{"compound": "intermetallic ScHf2Al9", "space_group": "#123", "system": "neutral interstitial boron atom, periodic cell with 24 atoms", "method": "AM05", "DOS near EF (about ±0.4 eV) [states/eV per atom]": 0.380}
{"compound": "SnBiSe3 (tin bismuth selenide)", "space_group": "#11", "system": "(010)-oriented surface, thickness t = 8.1 Å", "method": "TM", "E_vac − E_CBM [eV]": 4.01}
{"compound": "intermetallic Sc3ZnAl2", "space_group": "#123", "system": "gallium-for-zinc substitution, substitution level 1/4", "method": "OFR2", "DOS near EF (about ±0.4 eV) [states/eV per atom]": 0.538}
{"compound": "intermetallic TiIr2In", "space_group": "#123", "system": "neutral titanium on the iridium site, periodic cell with 32 atoms", "method": "SOGGA11", "DOS near EF (about ±0.4 eV) [states/eV per atom]": 0.536}
{"compound": "intermetallic Ti2WAl", "space_group": "#123", "method": "rMS-RPBEl", "DOS near EF (about ±0.2 eV) [states/eV per atom]": 0.576, "average vF [10⁵ m/s]": 4.062}
{"compound": "L10 manganese aluminum", "system": "antimony-for-manganese substitution, substitution level 1/16", "method": "TM", "DOS near EF (about ±0.4 eV) [states/eV per atom]": 0.543, "spin polarization near the Fermi level [%]": -31.63, "cell spin magnetic moment [μB]": 36.89, "maximum local spin moment [μB]": 2.751}
{"compound": "SnTiO3", "system": "neutral Ti vacancy in a sheet, 30-atom cell", "method": "DFT (PBEsol)", "remark": "doubtful", "calculated widest DOS gap near the Fermi level EF [eV]": 1.584, "calculated HOMO-LUMO energy gap ΔEHL [eV]": 0.375}
{"compound": "intermetallic Pt5Ag3", "space_group": "#65", "system": "neutral platinum on the silver site (next to 4 Ag and 8 Pt), periodic cell with 32 atoms", "method": "DFT (PBEsol)", "DOS near EF (about ±0.4 eV) [states/eV per atom]": 0.861}
{"compound": "intermetallic TiTaPt2Al4", "space_group": "#25", "system": "neutral tantalum on the aluminum site (site 2 of 4), 32-atom supercell, elemental reference states", "method": "hybrid DFT (HSE06)", "remark": "doubtful: it includes the strain energy of another functional's geometry", "defect formation enthalpy ΔHf [eV]": -0.07}
{"compound": "KNaSn2Cl6", "space_group": "R3", "system": "neutral Cl vacancy (site 1 of 2), 30-atom cell", "method": "DFT (r2SCAN)", "cell spin magnetic moment [μB]": 1, "maximum local spin moment [μB]": 0.265}
{"compound": "β1-Cu3Al", "space_group": "Fm-3m", "system": "Sb substituting for Al, 1 in 8", "method": "DFT (r2SCAN)", "substitution energy E_sub [eV]": 1.62}
{"compound": "ErMn2Si2", "space_group": "I4/mmm", "system": "(100) surface, 3.8 Å film", "method": "r²SCAN+SOC", "electron work function [eV]": 4.07}
{"compound": "Zr5Ti3N8 (zirconium titanium nitride)", "space_group": "#35", "system": "neutral missing zirconium atom (site 4 of 4), periodic cell with 32 atoms", "method": "vdW-DF3-opt1", "DOS near EF (about ±0.4 eV) [states/eV per atom]": 0.353}
{"compound": "stannite copper zinc germanium sulfide", "space_group": "#121", "system": "indium-for-zinc substitution, substitution level 1/5", "method": "hybrid DFT (HSE06)", "calculated widest DOS gap near the Fermi level EF [eV]": 1.294, "calculated HOMO-LUMO energy gap ΔEHL [eV]": 0.000, "lab value": "undoped Cu2ZnGeS4 (stannite, I-42m): band gap = 2.25 eV (300 K, direct)"}
{"compound": "intermetallic Pd8AgZn2", "space_group": "#12", "system": "(100)-oriented surface, thickness t = 19.6 Å", "method": "DFT (PBEsol)", "DOS near EF (about ±0.2 eV) [states/eV per atom]": 0.851}
{"compound": "Cd8TeSe4S3", "space_group": "#156", "method": "DFT (r2SCAN)", "volume per atom [A^3/atom]": 28.3}
{"compound": "intermetallic MgCu2Zn6", "space_group": "#12", "method": "MS-PBEl", "DOS near EF (about ±0.4 eV) [states/eV per atom]": 0.262}
{"compound": "intermetallic Ag6ZnGa", "space_group": "#123", "system": "germanium-for-gallium substitution, substitution level 1/4", "method": "DFT (PBEsol)", "substitution energy E_sub [eV]": 0.52}
{"compound": "Tl2Pb2Se3 (thallium lead selenide)", "space_group": "#2", "system": "indium-for-lead substitution, substitution level 1/8", "method": "DFT (LDA)", "remark": "doubtful: it includes the strain energy of another functional's geometry", "substitution energy E_sub [eV]": 0.41}
{"compound": "CdZn3S4 (cadmium zinc sulfide)", "space_group": "#8", "system": "(010)-oriented surface, thickness t = 7.7 Å", "method": "GAM", "E_vac − E_CBM [eV]": 3.56}
{"compound": "Fe4NiPt5Cu2", "space_group": "I4/mmm", "method": "DFT (r2SCAN)", "DOS near EF (about ±0.4 eV) [states/eV per atom]": 0.598, "spin polarization near the Fermi level [%]": -45.19, "maximum local spin moment [μB]": 3.151}
{"compound": "intermetallic Ca2Mg5Y", "space_group": "#139", "system": "(100)-oriented surface, thickness t = 5.3 Å", "method": "DFT (LDA)", "DOS near EF (about ±0.2 eV) [states/eV per atom]": 0.954}
{"compound": "Mn3Pd12Sb (manganese palladium antimonide)", "space_group": "#123", "method": "DFT (r2SCAN)", "DOS near EF (about ±0.4 eV) [states/eV per atom]": 0.671, "spin polarization near the Fermi level [%]": -11.45, "maximum local spin moment [μB]": 4.296}
{"compound": "Ba2Sr2Ga12AlIn3", "space_group": "#107", "method": "DFT (PBEsol)", "volume per atom [A^3/atom]": 23.0}
{"compound": "BaTiP2O8", "space_group": "#147", "method": "DFT (PBEsol)", "heat of formation [eV per atom]": -2.84}
{"compound": "NbWMoS6 (niobium tungsten molybdenum sulfide)", "space_group": "#156", "system": "selenium-for-sulfur substitution (site 1 of 6), substitution level 1/24", "method": "rVV10", "DOS near EF (about ±0.4 eV) [states/eV per atom]": 0.267}
{"compound": "Fe3Mo3Co", "space_group": "I4mm", "method": "DFT (r2SCAN)", "DOS near EF (about ±0.4 eV) [states/eV per atom]": 0.789, "spin polarization near the Fermi level [%]": 10.07, "maximum local spin moment [μB]": 2.558, "alloy formation enthalpy from the I4/mmm parent compounds Fe6Co and Mo6Co [meV/atom]": 177.2}
{"compound": "TiGe3O8", "space_group": "#10", "system": "neutral oxygen self-interstitial, 48-atom supercell, elemental reference states", "method": "DFT (r2SCAN)", "defect formation enthalpy ΔHf [eV]": 2.78}
{"compound": "LaNiSi2 (lanthanum nickel silicide)", "space_group": "#166", "system": "(11-20)-oriented surface, thickness t = 5.9 Å", "method": "hybrid DFT (HSE06)", "remark": "doubtful", "DOS near EF (about ±0.2 eV) [states/eV per atom]": 0.399}
{"compound": "K2Cu2Si3C", "space_group": "#107", "method": "rVV10", "remark": "doubtful: it includes the strain energy of another functional's geometry", "alloy formation enthalpy from the P4/mmm parent compounds KCuC2 and KCuSi2 [meV/atom]": 130.0}
{"compound": "monoclinic As2Se3", "space_group": "P21/c", "system": "Bi substituting for Se (site 2 of 3), 1 in 24", "method": "rVV10", "cell spin magnetic moment [μB]": 1, "maximum local spin moment [μB]": 0.268}
{"compound": "LaRuIrB2 (lanthanum ruthenium iridium boride)", "space_group": "#119", "system": "(100)-oriented surface, thickness t = 3.9 Å", "method": "SG4", "DOS near EF (about ±0.2 eV) [states/eV per atom]": 0.659}